Computed values

With DFT-r2SCAN, we obtain for HfIrGa$_2$ (Cmcm, No. 63) (remark: metallic, and in good metals electrons carry most of the heat) a bulk-to-shear modulus ratio of 2.64, a longitudinal sound velocity v$_L$ of 4.41 km s⁻¹, a transverse wave speed c$_T$ of 2.21 km s⁻¹, a mean acoustic wave velocity of 2.48 km s⁻¹, a Debye temperature of 291 K and a minimum lattice thermal conductivity of 0.76 W/m-K.
Calculations on K$_2$UTaO$_6$ (Fm$\bar{3}$m, No. 225) with r²SCAN+U yield a bulk-to-shear modulus ratio of 1.92, a longitudinal sound velocity v$_L$ of 6.52 km s⁻¹, a transverse wave speed c$_T$ of 3.62 km s⁻¹, a mean acoustic wave velocity of 4.03 km s⁻¹, a Debye temperature of 494 K and a minimum lattice thermal conductivity of 1.3 W/m-K.